sodium yttrium protactinium sulfide Na2Y2PaS6 (space group C2/m) by HSE06 -> calculated least direct gap 1.87 eV